First-principles data

Crystal; Space group; Case; measured; Method; Result
rocksalt lead(II) selenide; Fm-3m, cubic; -; a = 6.127 Å (NaCl type, 300 K), density = 8.15 g/cm³ (cubic); GGA-PBEsol; "lattice constant a 6.102 Å; density 8.367 g/cm³; mean distance to the nearest neighbour 3.051 Å; mean distance from Pb to its 6 nearest neighbours 3.051 Å"
ordered Ta0.25Nb0.75; Fm-3m, cubic; -; -; r²SCAN; density of states within about 0.4 eV of the Fermi level 1.333 states/eV per atom
ordered SnS0.5Se0.5; R-3m, rhombohedral; (11-20) surface plane, 8.3 Å thick; -; r²SCAN; calculated band gap 0.93 eV
yttrium hexaboride (YB6); Pm-3m, cubic; v_{B}^{0} defect, 28 atoms/cell; -; r²SCAN; density of states within about 0.4 eV of the Fermi level 0.136 states/eV per atom